LaCuZn2Al (Imm2, No. 44) by r2SCAN -> G 32.4 GPa, elastic modulus (E) 85.7 GPa, Poisson's ratio σ 0.32, theoretical density 6.28 g/cm^3, bulk modulus B 81.5 GPa, elastic anisotropy index Aᵁ 1.5
SrMgPt2Al2 (P-3m1, No. 164) by r2SCAN -> G 36.2 GPa, elastic modulus (E) 94.2 GPa, Poisson's ratio σ 0.30, theoretical density 7.54 g/cm^3, bulk modulus B 75.4 GPa, elastic anisotropy index Aᵁ 0.66